DFT results

Compound & Space group & Functional & Theoretical electronic band gap [eV] \\
\hline
ScGaZnO$_4$ & R3m, rhombohedral & DSH & 5.6 \\